Cd2HgS5Zn2 in Cm, (010) surface, 6.0 Å thick | SevenNet-0 (machine-learned potential) | surface energy: 0.3 J m⁻²
RbSiH3 in P21/m, (010) surface, 13.4 Å film | r2SCAN+D3(BJ) | surface energy: 0.2 J m⁻²
Fe7Mn in Cmmm, (100) surface, 4.2 Å thick | DFT-PBEsol (remark: doubtful) | surface energy: 3.0 J m⁻²
Ga4HfV2 in I4/mmm, (101) surface, 12.0 Å thick | HSEsol (remark: doubtful: it includes the strain energy of another functional's geometry) | surface energy: 1.8 J m⁻²
CdLiRbS2 in C2/m, (010) surface, 6.3 Å thick | DFT-HSE06 | surface energy: 0.4 J m⁻²
SrTlO2Br in P21/m, (010) surface, 4.4 Å film | MACE-MPA-0 (machine-learned potential) | surface energy: 0.4 J m⁻²
AsPt3Y in I4mm, (100) surface, 8.0 Å thick | DFT-HSE06 (remark: doubtful: it includes the strain energy of another functional's geometry) | surface energy: 1.5 J m⁻²
BiScSe3 in P2_1/m, (010) surface, 3.9 Å thick | DFT-HSE06 | surface energy: 0.3 J m⁻²
FeNi5Pd2 in I4/mmm, (100) surface, 7.3 Å thick | DFT-r2SCAN | surface energy: 2.1 J m⁻²
CoCr2Se4 in C2/m, (001) surface, 5.4 Å thick | DFT-PBEsol (remark: doubtful: the cells may differ in a second way, such as a distortion that only some of them made, so their differences needn't come from the stated change) | surface energy: 0.9 J m⁻²
BiBrCaS2 in C2/m, (010) surface, 4.0 Å thick | DFT-r2SCAN | surface energy: 0.3 J m⁻²
CaGaZn3 in I4mm, (100) surface, 6.3 Å thick | WC (remark: doubtful: it includes the strain energy of another functional's geometry) | surface energy: 1.3 J m⁻²
Ag2Se3Sn in Cmc2_1, (010) surface, 11.0 Å thick | r2SCAN+D3(BJ)-ATM | surface energy: 0.3 J m⁻²
CaCu2Ge2Sc in P-3m1, (11-20) surface, 6.3 Å thick | DFT-PBEsol | surface energy: 1.5 J m⁻²
BeCdSe2 in Pmc2_1, (010) surface, 20.9 Å thick | PBEsol+D3 (remark: doubtful: it includes the strain energy of another functional's geometry) | surface energy: 0.7 J m⁻²
NaRhSe2 in R-3m, (11-20) surface, 9.4 Å thick | SCAN (remark: doubtful: it includes the strain energy of another functional's geometry) | surface energy: 0.9 J m⁻²
HfNiGe2 in P4/nmm, (100) surface, 3.8 Å film | DFT-HSE06 (remark: doubtful: it includes the strain energy of another functional's geometry) | surface energy: 1.6 J m⁻²
Ir4Pt5 in I4/mmm, (110) surface, 11.7 Å thick | HSE12s (remark: doubtful: it includes the strain energy of another functional's geometry) | surface energy: 3.1 J m⁻²
AlCoCuIr in F-43m, (110) surface, 6.2 Å thick | DFT-r2SCAN | surface energy: 2.0 J m⁻²
IrSr2Zn in R3m, (11-20) surface, 19.5 Å thick | DFT-HSE06 (remark: doubtful: it includes the strain energy of another functional's geometry) | surface energy: 0.7 J m⁻²
BaIn2Te4 in P4/nbm, (101) surface, 10.9 Å thick | vdW-DF3-opt2 (remark: doubtful: it includes the strain energy of another functional's geometry) | surface energy: 0.5 J m⁻²
Al3GaLa in I4mm, (100) surface, 4.3 Å thick | DFT-HSE06 (remark: doubtful: it includes the strain energy of another functional's geometry) | surface energy: 1.0 J m⁻²
BaSr4Zn in P4/mmm, (101) surface, 11.6 Å film | r2SCAN+SOC | surface energy: 0.5 J m⁻²
Cl2FRb in Cm, (010) surface, 9.2 Å thick | DFT (LDA) (remark: doubtful: it includes the strain energy of another functional's geometry) | surface energy: 0.2 J m⁻²
MgBeZn2Te4 in P3m1, (11-20) surface, 4.2 Å film | DFT-HSE06 | surface energy: 0.2 J m⁻²
Ag2GeS2Te in Imm2, (010) surface, 5.9 Å thick | SevenNet-l3i5 (machine-learned potential) | surface energy: 0.2 J m⁻²
Ca3STe2 in P-3m1, (11-20) surface, 8.6 Å film | PET-OMat-S (machine-learned potential) | surface energy: 0.6 J m⁻²
CrB-type ScSi in Cmcm, (100) surface, 9.9 Å film | DFT-r2SCAN | surface energy: 2.0 J m⁻²
Ti2Co2Cu in P4/mbm, (100) surface, 10.0 Å film | PET-OMat-S (machine-learned potential) | surface energy: 2.0 J m⁻²
La2O6VZn in R-3, (11-20) surface, 5.6 Å thick | DFT-HSE06 | surface energy: 0.7 J m⁻²
AlCoLiTa in F-43m, (110) surface, 16.6 Å thick | DFT-PBEsol | surface energy: 2.4 J m⁻²
ScGaAl2O6 in P-3m1, (10-10) surface, 10.9 Å film | PET-MAD-S 1.6 (machine-learned potential) | surface energy: 1.3 J m⁻²